Relaxed structures from a DFT study of NO adsorbed on bare θ-TaN(0001), ending in Ta

They can include metastable forms and reference structures, such as a clean host or a free molecule. Learned potentials proposed many of the starting structures, and made any amorphous part.

A slab (N37OTa48, net moment 4.7 μB), relaxed in r2SCAN+rVV10 with the first 36 atoms held:
86
Lattice="10.1499 0 0 -5.0749 8.79 0 0 0 26" pbc="T T F"
Ta 0 0 5
Ta 5.075 0 5
Ta 2.537 1.465 5
Ta 7.612 1.465 5
Ta 0 2.93 5
Ta 5.075 2.93 5
Ta -2.537 4.395 5
Ta 2.537 4.395 5
Ta 0 5.86 5
Ta 5.075 5.86 5
Ta -2.537 7.325 5
Ta 2.537 7.325 5
N 3.383 0 6.44
N 8.458 0 6.44
N 0.846 1.465 6.44
N 5.921 1.465 6.44
N -1.692 2.93 6.44
N 3.383 2.93 6.44
N 0.846 4.395 6.44
N 5.921 4.395 6.44
N -1.692 5.86 6.44
N 3.383 5.86 6.44
N -4.229 7.325 6.44
N 0.846 7.325 6.44
Ta 0 0 7.88
Ta 5.075 0 7.88
Ta 2.537 1.465 7.88
Ta 7.612 1.465 7.88
Ta 0 2.93 7.88
Ta 5.075 2.93 7.88
Ta -2.537 4.395 7.88
Ta 2.537 4.395 7.88
Ta 0 5.86 7.88
Ta 5.075 5.86 7.88
Ta -2.537 7.325 7.88
Ta 2.537 7.325 7.88
N 8.458 0.001 9.322
N 0.845 1.466 9.322
N 5.918 1.464 9.321
N -1.692 2.93 9.32
N 3.384 2.929 9.322
N 0.848 4.396 9.32
N 5.92 4.394 9.323
N -1.692 5.859 9.323
N 3.387 5.862 9.322
N 0.846 7.324 9.322
N 5.92 7.325 9.322
N -1.695 8.787 9.32
Ta -0.001 0.003 10.768
Ta 2.536 1.465 10.767
Ta 7.609 1.468 10.766
Ta 0 2.935 10.766
Ta 5.073 2.924 10.77
Ta -2.535 4.392 10.768
Ta 2.545 4.398 10.767
Ta 0.005 5.859 10.767
Ta 5.078 5.864 10.775
Ta -2.542 7.324 10.77
Ta 2.539 7.327 10.768
Ta -0.004 8.785 10.768
N 8.452 0.007 12.179
N 0.841 1.471 12.175
N 5.919 1.452 12.177
N 3.379 2.924 12.173
N 8.458 2.928 12.178
N 0.861 4.398 12.182
N 5.926 4.381 12.168
N -1.684 5.852 12.179
N 3.386 5.866 12.176
N -4.228 7.338 12.182
N 0.849 7.318 12.176
N -1.702 8.785 12.177
Ta -0.006 0.019 13.646
Ta 5.081 0.003 13.63
Ta 7.608 1.449 13.628
Ta 2.533 1.467 13.642
Ta 0.028 2.909 13.63
Ta 2.525 4.391 13.629
Ta 2.515 7.341 13.646
Ta 5.1 2.958 13.695
Ta 7.601 4.385 13.681
Ta -0.015 5.853 13.663
Ta 5.056 5.856 13.692
Ta -2.529 7.342 13.656
N 5.864 4.422 14.811
O -1.686 5.915 14.817

A slab (N37OTa48), relaxed in rev-vdW-DF2 with the first 36 atoms held:
86
Lattice="10.1844 0 0 -5.0922 8.8199 0 0 0 26.0884" pbc="T T F"
Ta 0 0 5.017
Ta 5.092 0 5.017
Ta 2.546 1.47 5.017
Ta 7.638 1.47 5.017
Ta 0 2.94 5.017
Ta 5.092 2.94 5.017
Ta -2.546 4.41 5.017
Ta 2.546 4.41 5.017
Ta 0 5.88 5.017
Ta 5.092 5.88 5.017
Ta -2.546 7.35 5.017
Ta 2.546 7.35 5.017
N 3.394 0 6.462
N 8.487 0 6.462
N 0.849 1.47 6.462
N 5.941 1.47 6.462
N -1.698 2.94 6.462
N 3.395 2.94 6.462
N 0.849 4.41 6.462
N 5.941 4.41 6.462
N -1.698 5.88 6.462
N 3.394 5.88 6.462
N -4.243 7.35 6.462
N 0.849 7.35 6.462
Ta 0 0 7.907
Ta 5.092 0 7.907
Ta 2.546 1.47 7.907
Ta 7.638 1.47 7.907
Ta 0 2.94 7.907
Ta 5.092 2.94 7.907
Ta -2.546 4.41 7.907
Ta 2.546 4.41 7.907
Ta 0 5.88 7.907
Ta 5.092 5.88 7.907
Ta -2.546 7.35 7.907
Ta 2.546 7.35 7.907
N 3.392 0 9.354
N 0.847 1.473 9.356
N 5.939 1.466 9.353
N -1.698 2.94 9.356
N 3.395 2.938 9.355
N 0.848 4.41 9.356
N 5.943 4.409 9.354
N -1.698 5.88 9.358
N 3.398 5.88 9.353
N 0.848 7.347 9.354
N -4.243 7.351 9.355
N 3.395 8.819 9.355
Ta -0.001 0.004 10.808
Ta 2.544 1.472 10.807
Ta 7.636 1.467 10.803
Ta -0.003 2.946 10.809
Ta 5.091 2.935 10.802
Ta 2.55 4.41 10.803
Ta 7.636 4.408 10.808
Ta 0.002 5.88 10.808
Ta 5.1 5.881 10.803
Ta 2.55 7.348 10.802
Ta -2.548 7.353 10.805
Ta -0.005 8.813 10.802
N 3.385 0.003 12.227
N 0.836 1.489 12.238
N 5.934 1.452 12.222
N 3.397 2.938 12.218
N 8.483 2.932 12.221
N 0.859 4.406 12.22
N 5.942 4.396 12.218
N -1.698 5.876 12.224
N 3.412 5.877 12.222
N 0.859 7.339 12.218
N -4.242 7.359 12.227
N 3.394 8.817 12.219
Ta 5.096 0.002 13.673
Ta 10.171 0.019 13.691
Ta 7.627 1.439 13.682
Ta 2.537 1.485 13.691
Ta -0.005 2.95 13.695
Ta 5.112 2.941 13.683
Ta 2.582 4.4 13.681
Ta 7.637 4.384 13.711
Ta 0.021 5.867 13.708
Ta 5.085 5.884 13.673
Ta -2.546 7.342 13.722
Ta 2.534 7.333 13.682
N -1.772 6.035 15.015
O -1.109 4.835 15.34

A slab (N37OTa48), relaxed in vdW-DF2 with the first 36 atoms held:
86
Lattice="10.427 0 0 -5.2135 9.03 0 0 0 26.7098" pbc="T T F"
Ta 0 0 5.136
Ta 5.214 0 5.136
Ta 2.606 1.505 5.136
Ta 7.82 1.505 5.136
Ta 0 3.01 5.136
Ta 5.214 3.01 5.136
Ta -2.606 4.515 5.136
Ta 2.606 4.515 5.136
Ta 0 6.02 5.136
Ta 5.213 6.02 5.136
Ta -2.606 7.525 5.136
Ta 2.606 7.525 5.136
N 3.475 0 6.616
N 8.689 0 6.616
N 0.869 1.505 6.616
N 6.083 1.505 6.616
N -1.738 3.01 6.616
N 3.475 3.01 6.616
N 0.869 4.515 6.616
N 6.083 4.515 6.616
N -1.738 6.02 6.616
N 3.475 6.02 6.616
N -4.345 7.525 6.616
N 0.869 7.525 6.616
Ta 0 0 8.095
Ta 5.214 0 8.095
Ta 2.606 1.505 8.095
Ta 7.82 1.505 8.095
Ta 0 3.01 8.095
Ta 5.214 3.01 8.095
Ta -2.606 4.515 8.095
Ta 2.606 4.515 8.095
Ta 0 6.02 8.095
Ta 5.213 6.02 8.095
Ta -2.606 7.525 8.095
Ta 2.606 7.525 8.095
N 3.479 -0.001 9.58
N 0.869 1.509 9.576
N 6.081 1.501 9.577
N -1.735 3.01 9.578
N 3.476 3.01 9.574
N 0.864 4.517 9.588
N 6.083 4.513 9.571
N -1.736 6.02 9.586
N 3.474 6.02 9.574
N -4.344 7.526 9.57
N 0.865 7.522 9.589
N 3.477 9.029 9.574
Ta 5.212 6.02 11.048
Ta 0.002 0.002 11.05
Ta 2.611 1.505 11.056
Ta 7.822 1.501 11.052
Ta -0.001 3.017 11.072
Ta 5.213 3.008 11.051
Ta -2.608 4.521 11.066
Ta 2.608 4.517 11.061
Ta -0.013 6.019 11.104
Ta -2.609 7.523 11.068
Ta 2.607 7.525 11.061
Ta 0 9.024 11.075
N 3.46 0.01 12.512
N 8.709 0.002 12.484
N 0.871 1.523 12.5
N 6.086 1.499 12.5
N 3.488 3.01 12.489
N 8.668 2.996 12.502
N 0.878 4.519 12.52
N 6.082 4.512 12.483
N -1.795 6.02 12.48
N 3.506 6.019 12.494
N 0.886 7.511 12.532
N 6.061 7.522 12.472
Ta 0.021 0.021 14.007
Ta 7.823 1.464 13.994
Ta 2.596 1.574 14.004
Ta 5.228 2.984 14.006
Ta 7.728 4.429 14.03
Ta 2.701 4.538 14.012
Ta 5.266 6.021 14.001
Ta 2.723 7.517 14.016
Ta -2.651 7.603 14.042
Ta 5.294 0.045 14.071
Ta 0.072 2.949 14.058
Ta 0.305 6.063 14.167
O -0.92 4.598 14.98
N -0.924 7.452 14.982

A slab (N37OTa48), relaxed in RPBE with the first 36 atoms held:
86
Lattice="10.2676 0 0 -5.1338 8.892 0 0 0 26.3016" pbc="T T F"
Ta 0 0 5.058
Ta 5.134 0 5.058
Ta 2.566 1.482 5.058
Ta 7.7 1.482 5.058
Ta 0 2.964 5.058
Ta 5.134 2.964 5.058
Ta -2.566 4.446 5.058
Ta 2.566 4.446 5.058
Ta 0 5.928 5.058
Ta 5.134 5.928 5.058
Ta -2.566 7.41 5.058
Ta 2.566 7.41 5.058
N 3.422 0 6.515
N 8.556 0 6.515
N 0.856 1.482 6.515
N 5.99 1.482 6.515
N -1.712 2.964 6.515
N 3.422 2.964 6.515
N 0.856 4.446 6.515
N 5.99 4.446 6.515
N -1.712 5.928 6.515
N 3.422 5.928 6.515
N -4.278 7.41 6.515
N 0.856 7.41 6.515
Ta 0 0 7.971
Ta 5.134 0 7.971
Ta 2.566 1.482 7.971
Ta 7.7 1.482 7.971
Ta 0 2.964 7.971
Ta 5.134 2.964 7.971
Ta -2.566 4.446 7.971
Ta 2.566 4.446 7.971
Ta 0 5.928 7.971
Ta 5.134 5.928 7.971
Ta -2.566 7.41 7.971
Ta 2.566 7.41 7.971
N 3.42 -0.001 9.43
N 0.853 1.485 9.432
N 5.987 1.478 9.429
N 3.422 2.962 9.431
N 8.555 2.964 9.432
N 0.855 4.446 9.432
N 5.992 4.444 9.43
N -1.712 5.928 9.436
N 3.426 5.927 9.429
N -4.278 7.411 9.431
N 0.854 7.407 9.43
N 3.423 8.891 9.431
Ta -0.001 0.003 10.895
Ta 2.565 1.484 10.894
Ta 7.699 1.479 10.891
Ta -0.004 2.97 10.897
Ta 5.133 2.958 10.89
Ta 2.571 4.446 10.891
Ta 7.699 4.444 10.899
Ta 0.002 5.928 10.899
Ta 5.141 5.929 10.891
Ta -2.568 7.413 10.893
Ta 2.571 7.408 10.89
Ta -0.005 8.885 10.89
N 3.414 0.004 12.323
N 0.843 1.5 12.333
N 5.983 1.464 12.319
N 3.424 2.963 12.316
N 8.552 2.955 12.321
N 0.866 4.442 12.321
N 5.99 4.431 12.317
N -1.711 5.922 12.325
N 3.44 5.924 12.319
N -4.279 7.418 12.324
N 0.867 7.399 12.317
N 3.421 8.889 12.316
Ta 5.138 0.007 13.782
Ta 10.25 0.017 13.801
Ta 7.689 1.45 13.792
Ta 2.559 1.5 13.8
Ta 0.001 2.962 13.8
Ta 5.154 2.967 13.792
Ta 2.603 4.436 13.792
Ta 7.701 4.419 13.831
Ta 0.02 5.913 13.829
Ta 5.122 5.932 13.782
Ta -2.567 7.403 13.835
Ta 2.552 7.394 13.792
N -1.805 6.112 15.152
O -1.142 4.921 15.494

A slab (N37OTa48), relaxed in rev-vdW-DF2 with the first 36 atoms held:
86
Lattice="10.1844 0 0 -5.0922 8.8199 0 0 0 26.0884" pbc="T T F"
Ta 0 0 5.017
Ta 5.092 0 5.017
Ta 2.546 1.47 5.017
Ta 7.638 1.47 5.017
Ta 0 2.94 5.017
Ta 5.092 2.94 5.017
Ta -2.546 4.41 5.017
Ta 2.546 4.41 5.017
Ta 0 5.88 5.017
Ta 5.092 5.88 5.017
Ta -2.546 7.35 5.017
Ta 2.546 7.35 5.017
N 3.394 0 6.462
N 8.487 0 6.462
N 0.849 1.47 6.462
N 5.941 1.47 6.462
N -1.698 2.94 6.462
N 3.395 2.94 6.462
N 0.849 4.41 6.462
N 5.941 4.41 6.462
N -1.698 5.88 6.462
N 3.394 5.88 6.462
N -4.243 7.35 6.462
N 0.849 7.35 6.462
Ta 0 0 7.907
Ta 5.092 0 7.907
Ta 2.546 1.47 7.907
Ta 7.638 1.47 7.907
Ta 0 2.94 7.907
Ta 5.092 2.94 7.907
Ta -2.546 4.41 7.907
Ta 2.546 4.41 7.907
Ta 0 5.88 7.907
Ta 5.092 5.88 7.907
Ta -2.546 7.35 7.907
Ta 2.546 7.35 7.907
N 8.486 0.001 9.354
N 0.848 1.471 9.355
N 5.938 1.468 9.353
N -1.698 2.94 9.352
N 3.396 2.939 9.354
N 0.851 4.411 9.352
N 5.94 4.409 9.355
N -1.697 5.879 9.354
N 3.398 5.881 9.353
N 0.848 7.348 9.354
N 5.94 7.35 9.354
N -1.7 8.817 9.353
Ta -0.001 0.003 10.805
Ta 2.545 1.47 10.804
Ta 7.635 1.472 10.803
Ta 0 2.945 10.804
Ta 5.09 2.934 10.805
Ta -2.544 4.406 10.804
Ta 2.553 4.412 10.804
Ta 0.005 5.879 10.802
Ta 5.094 5.884 10.809
Ta -2.55 7.349 10.805
Ta 2.547 7.351 10.805
Ta -0.004 8.815 10.805
N 8.481 0.007 12.221
N 0.844 1.475 12.216
N 5.938 1.459 12.218
N 3.392 2.934 12.214
N 8.486 2.939 12.221
N 0.862 4.413 12.223
N 5.945 4.398 12.209
N -1.691 5.871 12.22
N 3.398 5.885 12.217
N 0.851 7.342 12.218
N -4.243 7.36 12.223
N -1.707 8.814 12.219
Ta -0.004 0.013 13.689
Ta 5.099 0.008 13.675
Ta 2.543 1.47 13.686
Ta 7.638 1.453 13.674
Ta 0.026 2.916 13.675
Ta 5.114 2.968 13.73
Ta 2.53 4.407 13.673
Ta 7.623 4.403 13.721
Ta -0.013 5.873 13.701
Ta 5.074 5.872 13.729
Ta -2.539 7.366 13.695
Ta 2.527 7.362 13.688
N 5.883 4.432 14.862
O -1.684 5.936 14.872

A slab (N37OTa48), relaxed in vdW-DF2 with the first 36 atoms held:
86
Lattice="10.427 0 0 -5.2135 9.03 0 0 0 26.7098" pbc="T T F"
Ta 0 0 5.136
Ta 5.214 0 5.136
Ta 2.606 1.505 5.136
Ta 7.82 1.505 5.136
Ta 0 3.01 5.136
Ta 5.214 3.01 5.136
Ta -2.606 4.515 5.136
Ta 2.606 4.515 5.136
Ta 0 6.02 5.136
Ta 5.213 6.02 5.136
Ta -2.606 7.525 5.136
Ta 2.606 7.525 5.136
N 3.475 0 6.616
N 8.689 0 6.616
N 0.869 1.505 6.616
N 6.083 1.505 6.616
N -1.738 3.01 6.616
N 3.475 3.01 6.616
N 0.869 4.515 6.616
N 6.083 4.515 6.616
N -1.738 6.02 6.616
N 3.475 6.02 6.616
N -4.345 7.525 6.616
N 0.869 7.525 6.616
Ta 0 0 8.095
Ta 5.214 0 8.095
Ta 2.606 1.505 8.095
Ta 7.82 1.505 8.095
Ta 0 3.01 8.095
Ta 5.214 3.01 8.095
Ta -2.606 4.515 8.095
Ta 2.606 4.515 8.095
Ta 0 6.02 8.095
Ta 5.213 6.02 8.095
Ta -2.606 7.525 8.095
Ta 2.606 7.525 8.095
N 8.688 0.001 9.576
N 0.867 1.506 9.576
N 6.079 1.504 9.575
N -1.739 3.011 9.574
N 3.476 3.009 9.576
N 0.87 4.517 9.574
N 6.082 4.515 9.576
N -1.738 6.019 9.576
N 3.479 6.022 9.575
N 0.868 7.524 9.576
N 6.081 7.525 9.576
N -1.741 9.028 9.574
Ta -0.002 0.004 11.063
Ta 2.604 1.507 11.062
Ta 7.815 1.508 11.06
Ta -0.002 3.017 11.061
Ta 5.21 3.004 11.064
Ta -2.605 4.512 11.062
Ta 2.615 4.519 11.062
Ta 0.004 6.02 11.06
Ta 5.216 6.025 11.069
Ta -2.612 7.524 11.064
Ta 2.608 7.527 11.063
Ta -0.006 9.025 11.063
N 8.681 0.009 12.504
N 0.862 1.513 12.499
N 6.076 1.494 12.5
N 3.472 3.004 12.497
N 8.684 3.012 12.503
N 0.882 4.522 12.507
N 6.088 4.498 12.491
N -1.731 6.009 12.505
N 3.479 6.027 12.5
N -4.345 7.539 12.51
N 0.871 7.517 12.501
N -1.753 9.025 12.502
Ta -0.005 0.017 14.023
Ta 5.226 0.016 14.005
Ta 2.601 1.511 14.018
Ta 7.82 1.485 14.002
Ta 0.026 2.981 14.006
Ta 2.574 4.513 14.003
Ta -0.015 6.016 14.035
Ta 2.577 7.541 14.022
Ta -2.599 7.558 14.031
Ta 5.238 3.042 14.071
Ta 7.803 4.504 14.059
Ta 5.182 6.017 14.07
N 6.015 4.548 15.198
O -1.733 6.086 15.212

A slab (N37OTa48), relaxed in RPBE with the first 36 atoms held:
86
Lattice="10.2676 0 0 -5.1338 8.892 0 0 0 26.3016" pbc="T T F"
Ta 0 0 5.058
Ta 5.134 0 5.058
Ta 2.566 1.482 5.058
Ta 7.7 1.482 5.058
Ta 0 2.964 5.058
Ta 5.134 2.964 5.058
Ta -2.566 4.446 5.058
Ta 2.566 4.446 5.058
Ta 0 5.928 5.058
Ta 5.134 5.928 5.058
Ta -2.566 7.41 5.058
Ta 2.566 7.41 5.058
N 3.422 0 6.515
N 8.556 0 6.515
N 0.856 1.482 6.515
N 5.99 1.482 6.515
N -1.712 2.964 6.515
N 3.422 2.964 6.515
N 0.856 4.446 6.515
N 5.99 4.446 6.515
N -1.712 5.928 6.515
N 3.422 5.928 6.515
N -4.278 7.41 6.515
N 0.856 7.41 6.515
Ta 0 0 7.971
Ta 5.134 0 7.971
Ta 2.566 1.482 7.971
Ta 7.7 1.482 7.971
Ta 0 2.964 7.971
Ta 5.134 2.964 7.971
Ta -2.566 4.446 7.971
Ta 2.566 4.446 7.971
Ta 0 5.928 7.971
Ta 5.134 5.928 7.971
Ta -2.566 7.41 7.971
Ta 2.566 7.41 7.971
N 8.556 0 9.43
N 0.855 1.483 9.43
N 5.986 1.48 9.429
N -1.712 2.964 9.428
N 3.423 2.963 9.43
N 0.857 4.447 9.428
N 5.989 4.445 9.431
N -1.711 5.926 9.431
N 3.426 5.929 9.43
N 0.855 7.408 9.43
N 5.988 7.409 9.43
N -1.714 8.889 9.428
Ta -0.001 0.002 10.893
Ta 2.565 1.482 10.892
Ta 7.698 1.484 10.891
Ta -0.001 2.969 10.891
Ta 5.131 2.958 10.895
Ta -2.565 4.443 10.893
Ta 2.574 4.448 10.892
Ta 0.005 5.927 10.891
Ta 5.136 5.932 10.899
Ta -2.571 7.409 10.894
Ta 2.568 7.411 10.893
Ta -0.004 8.887 10.892
N 8.551 0.006 12.318
N 0.851 1.487 12.314
N 5.988 1.47 12.315
N 3.418 2.958 12.312
N 8.555 2.963 12.318
N 0.869 4.449 12.321
N 5.994 4.432 12.307
N -1.704 5.919 12.319
N 3.424 5.933 12.315
N -4.276 7.421 12.322
N 0.858 7.403 12.315
N -1.721 8.887 12.317
Ta -0.004 0.015 13.799
Ta 5.145 0.009 13.782
Ta 2.563 1.484 13.795
Ta 7.701 1.463 13.78
Ta 0.027 2.938 13.783
Ta 5.161 2.995 13.848
Ta 2.545 4.442 13.781
Ta 7.685 4.439 13.837
Ta -0.016 5.922 13.815
Ta 5.113 5.918 13.845
Ta -2.555 7.429 13.809
Ta 2.545 7.423 13.799
N 5.924 4.472 14.984
O -1.7 5.99 14.998
